According to PBEsol, MgAg2SiTe4 in Aem2 has a formation enthalpy of -0.16 eV/atom.

At the PBE+U level, Ca5Mn4O12 in P-62m shows a formation enthalpy of -2.59 eV/atom.

At the PBE level, WMo2C3 in P-6m2 shows a formation enthalpy of -0.19 eV/atom.

According to PET-OMat-S (machine-learned potential), Ti2CrPt in Fm-3m has a formation enthalpy of -0.53 eV/atom.

According to MACE-MPA-0 (machine-learned potential), Sr2RuBiO6 in P4/mmm has a formation enthalpy of -1.83 eV/atom.

According to PBEsol, LuScTa2O8 in P2 has a formation enthalpy of -3.29 eV/atom.

According to MACE-MPA-0 (machine-learned potential), Sr2NbRuO6 in I4/m has a formation enthalpy of -2.52 eV/atom.

According to r2SCAN, HfTiMo2Si4 in Pm has a formation enthalpy of -0.48 eV/atom.

According to PBE+D3(BJ), NbWS4 in P-3m1 has a formation enthalpy of -1.04 eV/atom.

At the PBEsol level, ordered In0.5Al0.5Sb in P3m1 shows a formation enthalpy of -0.07 eV/atom.

According to PBEsol, FePtPd in P3m1 (remark: not the ground state; doubtful: it includes the strain energy of another functional's geometry) has a formation enthalpy of -0.09 eV/atom.

At the PBE level, TiSnS2Se2 in P3m1 (remark: doubtful: it includes the strain energy of another functional's geometry) shows a formation enthalpy of -0.71 eV/atom.

At the PBE level, Pb2BiVO6 in Amm2 (remark: doubtful: it includes the strain energy of another functional's geometry) shows a formation enthalpy of -1.55 eV/atom.

At the r2SCAN+rVV10 level, VFeP2S6 in C2 (remark: doubtful: it includes the strain energy of another functional's geometry) shows a formation enthalpy of -0.66 eV/atom.

According to PBE, Fe7Co in Im-3m (remark: doubtful: it includes the strain energy of another functional's geometry) has a formation enthalpy of 0.00 eV/atom.

According to r2SCAN, Ca4CBr4 in I4/mmm has a formation enthalpy of -1.55 eV/atom.